DFT results

Task: estimate the r2SCAN on r2SCAN+rVV10 geometries result for a surface Hf atom (bonded to 5 O, and to Cl of the adsorbate; 0.8 Å below the adsorbate-free surface's top heavy atom) beside the adsorbed product of the step TiCl3* → TiCl2* + Cl* (earlier: TiCl4 dissociates at its bond to Cl) on clean m-HfO2(-111) (at a coverage of 0.76/nm²) (remark: the product may have lower forms).
Answer: Bader charge of Hf (ground state) 2.59 e and Bader charge of Hf (with the core hole, counting its charge) 2.73 e